First-principles data

[HSEsol] HfZrS3Se (space group C2/m), sheet, 2 layers: VBM depth below vacuum = 6.6 eV
[DFT (r2SCAN)] La2O2Pd(101) slab (space group I4/mmm), 11.3 Å film: VBM depth below vacuum = 2.0 eV
[hybrid DFT (HSE06)] Ge2P2Sr (space group R-3m), two-dimensional structure, 1 layer: VBM depth below vacuum = 5.0 eV
[HISS] Al4GaN5(001) slab (space group Immm), 14.4 Å film: VBM depth below vacuum = 5.6 eV
[HISS] HNSr(001) slab (space group Cmcm), 16.3 Å film: VBM depth below vacuum = 3.6 eV
[r2SCAN+rVV10] Bi2GeSe4 (space group R3m), two-dimensional structure, 1 layer (remark: doubtful): VBM depth below vacuum = 5.0 eV
[hybrid DFT (HSE06)] CaHSbZn(11-20) slab (space group R3m), 4.3 Å film: VBM depth below vacuum = 4.9 eV
[hybrid DFT (HSE06)] BiFrPb(010) slab (space group Imm2), 10.8 Å film: VBM depth below vacuum = 3.5 eV
[HSE12s] Ag2GeSTe2 (space group Cmc21), (010) surface, 3.6 Å film: VBM depth below vacuum = 5.8 eV
[BLYP] As2Ga5P3(100) slab (space group Imm2), 7.8 Å film: VBM depth below vacuum = 5.0 eV
[DFT-PBEsol] HgZnSe2 (space group I-42d), (110) surface, 6.3 Å film: VBM depth below vacuum = 5.5 eV
[DFT (r2SCAN)] GaIn5P6(100) slab (space group C2), 18.5 Å film: VBM depth below vacuum = 5.4 eV
[optB86b-vdW] GeTe6Ti (space group C2/m), two-dimensional structure, 1 layer: VBM depth below vacuum = 4.9 eV
[r2SCAN+D3(BJ)+SOC] Hf3S4Se6Zr2 (space group Cm), two-dimensional structure, 1 layer: VBM depth below vacuum = 6.0 eV
[HSE12s] AsHgP, (11-20) surface slab, about 9 Å thick (on the ordered crystal's own axes) (remark: doubtful: this k-mesh is coarse for a metal): VBM depth below vacuum = 4.8 eV
[DFT-PBEsol] Ag2GeS2Se(110) slab (space group Cmc21), 18.0 Å film: VBM depth below vacuum = 5.5 eV